DFT results

gas-phase reaction of (η5-C5H5)Ni(NO) with HCl to form NiCl(NO) and C5H6
functional: ωB97X-D3(BJ)
remark: spin-contaminated
r(Ni–Cl) for the bond formed in the first product: 2.07 Å
Ni-Cl Mayer BO (bond formed, product 1): 1.08
Hirshfeld charge q(Ni) in the first product: 0.26 e

the reactant complex of the gas-phase protolysis NiH(tmeda)Cl + H2 → NiH2(tmeda) + HCl, triplet; tmeda: tetramethylethylenediamine
functional: ωB97X-D3(BJ)
nickel–chlorine distance for the bond that the reaction cleaves: 2.24 Å
bond order (Mayer) of the Ni–Cl bond broken on going from reactants to products: 0.74
length of the hydrogen–hydrogen bond that breaks during the reaction: 0.76 Å
Mayer bond index of the scissile H–H bond: 0.97
Ni-H bond distance (bond that forms during the reaction): 3.65 Å
Mayer bond order of the new Ni–H bond made by the reaction: 0.00

reaction of Ni(OH)Cl with H2O to form Ni(OH)2 and HCl in the gas phase
functional: ωB97X-D3(BJ)
first reactant's reacting Ni–Cl bond length: 2.08 Å
MBO of the reacting Ni–Cl bond in reactant 1: 1.08
Hirshfeld charge q_Ni in reactant 1: 0.44 e
bond distance d(H–O) (reactant 2, reacting bond): 0.96 Å
Mayer bond index for the H-O bond that reacts in the second reactant: 1.00